DFT results

crystal; space group; case; functional; theoretical energy band gap [eV]
HgCaMg2O4; R3m, rhombohedral; at 20 GPa; r2SCAN+D3(BJ); 1.97